| formula | symmetry | case | experiment | theory | remark | result |
|---|---|---|---|---|---|---|
| Sr2LuWO6 | #12 | point defect Sr_i^0, 30-atom simulation cell | - | EV93 | - | near-Fermi-level density of states (DOS, window half-width ≈ 0.4 eV) 0.407 states/eV per atom |
| CuGe(11-20) | #194 | 11.3 Å thin film | - | PBEsol | - | E_surf 1.14 J/m2 |
| Sn4SbAs2 | I-42m | (101) surface, 15.7 Å film | - | HSE06 | doubtful: it includes the strain energy of another functional's geometry | E_surf 0.43 J/m2 |
| chalcopyrite MgGeP2 | - | point defect Cu_Mg, 1/10 substitution | undoped MgGeP2 (sphalerite, F-43m): band gap 2.0 eV | r²SCAN+D3(BJ)-ATM | doubtful: a missing or small moment may come from starting with too little spin, or none | calculated largest spacing between adjacent energy levels near the Fermi level 1.327 eV; calculated gap between the highest occupied and lowest unoccupied levels 0.000 eV |
| NaInGe | #216 | - | - | r²SCAN+SOC | - | near-Fermi-level density of states (DOS, window half-width ≈ 0.4 eV) 0.063 states/eV per atom |
| Nb2W3Mo4 | P-3m1 | (11-20) surface, 4.5 Å film | - | HSE06 | - | calculated E_gap 0.00 eV |
| K2MnHgCl6(110) | #2 | 3.6 Å thin film | - | HISS | not the ground state | maximum site-projected spin moment 4.566 Bohr magnetons |
| Zr8GaCo3 | #89 | - | - | PBEsol | - | V/N 18.1 Å³/atom |